Simulation summary

r2SCAN run on Mg₄La₂NiAu intermetallic [#38], neutral Va_Mg center (next to 1 Au, 5 La, 4 Mg and 2 Ni), 32-atom cell finished: mean radial displacement of the defect's first coordination shell (positive outward) = -0.009 Å, maximum atomic displacement in the host lattice = 0.171 Å